{"formula": "H₂O on O-precovered Ru(0001) (7.9 O/nm²)", "case": "slab area 1.02 × 10⁻¹⁴ cm² per cell", "xc": "rev-vdW-DF2", "shortest O-Ru distance (adsorbate O, surface Ru) [Å]": 2.24, "length of the O–H bond in the adsorbed state [Å]": 0.98}
{"formula": "acetic acid adsorbed on bare RuAl(110)", "case": "coverage 1.00 per nm², intact", "xc": "r2SCAN+rVV10", "shortest adsorbate–surface O–Ru distance [Å]": 2.21, "shortest adsorbate–surface C–Ru distance [Å]": 2.09, "shortest adsorbate–surface O–Al distance [Å]": 1.93, "largest change in C-O bond length on adsorption [Å]": 0.145, "largest C-C bond length change upon adsorption [Å]": 0.006, "largest change in C-H bond length on adsorption [Å]": 0.005}
{"formula": "iPrOH adsorbed on bare RuO2(110)", "case": "non-dissociative adsorption, θ = 0.85 nm⁻²", "xc": "rev-vdW-DF2", "shortest adsorbate–surface O–Ru distance [Å]": 2.14}
{"formula": "SiCl2OC(CH3)(CHC(CH3)(O)) adsorbed on Ru/Si-terminated CsCl-type RuSi(110)", "xc": "rev-vdW-DF2", "shortest O-Ru distance (adsorbate O, surface Ru) [Å]": 2.17, "shortest C-Ru distance (adsorbate C, surface Ru) [Å]": 2.20, "shortest Si-Ru distance (adsorbate Si, surface Ru) [Å]": 2.34, "shortest Cl-Ru distance (adsorbate Cl, surface Ru) [Å]": 2.65, "longest carbon-carbon bond length in the adsorbate [Å]": 1.51, "longest intra-adsorbate C-O bond length [Å]": 1.38}